Simulation summary

| Crystal | Symmetry | Case | Theory | Remark | Defect formation energy [eV] |
|---|---|---|---|---|---|
| Al3GaMg2O8 | R3m | neutral Al-on-Mg antisite (4-fold site), 56-atom simulation cell, with respect to the elemental phases | MACE-MPA-0+D3(BJ) (machine-learned potential) | - | -0.60 |
| CsNa2SbSe4 | I-42m | neutral Cs vacancy, 32-atom cell, from the pure elements | HSE06 | doubtful: it includes the strain energy of another functional's geometry | 4.38 |